First-principles data

| Crystal | System | Method | Remark | Result |
|---|---|---|---|---|
| aminated monoclinic HfO2(001), with 3.8 bridging NH2 and 3.8 bridging OH per nm² | C atom (bonded to 3 H and C; C-C 1.50 Å) of intact adsorbed acetylacetone (enol), coverage 0.95 per nm² | HSE06 ΔSCF on r²SCAN+rVV10 geometries | its lab check passed, but had no case like this; the surface is metastable, as it has a lower form; at best metastable, as a reacted form is lower | EB(C 1s) (adsorbate-free surface E_vac = 0, calibrated to one experimental line) 290.36 eV |
| α-cristobalite SiO2(101) with 4.9 single silanols per nm² | C atom (in C5H7CuO2; bonded to H and 2 C) of the adsorbed product of the step O-H* + Cu(acac)2 → O-Cu(acac)* + Hacac, coverage 0.61 per nm² | HSE06 ΔSCF on r²SCAN+rVV10 geometries | its lab check passed, but had no case like this; the product may have lower forms | EB(C 1s) (adsorbate-free surface E_vac = 0, calibrated to one experimental line) 290.25 eV |
| bare θ-TaN(0001), ending in Ta | C atom (in C4H12NSi; bonded to 3 H and N; one of 2 alike) of reacted SiMe3(NMe2) (split into C4H12NSi (on Ta), CH2 (on Ta) and H (on Ta)), coverage 1.12 per nm² | RPBE ΔSCF on r²SCAN+rVV10 geometries | its lab check passed, but had no case like this; the surface is metastable, as it has a lower form; other products may be lower | C 1s core-level binding energy (CLBE, Fermi-level reference, aligned to one measured peak) 285.59 eV |
| bare (0001) face of beta-Si3N4 | C atom (bonded to 3 H and Al) of intact adsorbed AlMe2(OiPr), coverage 0.67 per nm² | HSE06 ΔSCF on r²SCAN+rVV10 geometries | its lab check passed, but had no case like this; the surface is metastable, as it has a lower form; at best metastable, as a reacted form is lower | EB(C 1s) (adsorbate-free surface E_vac = 0, calibrated to one experimental line) 290.33 eV |
| amorphous Al2O3 with 7.2 F per nm² | C atom (bonded to O and 2 C; one of 2 alike) of intact adsorbed hexafluoroacetylacetone (enol), coverage 0.90 per nm² | HSE06 ΔSCF on r²SCAN+rVV10 geometries | its lab check passed, but had no case like this; one small patch, and a learned potential made the glass; the surface is metastable, as it has a lower form; less sure, as electrons probably drifted into a level that the hole pulls down | EB(C 1s) (adsorbate-free surface E_vac = 0, calibrated to one experimental line) 294.83 eV |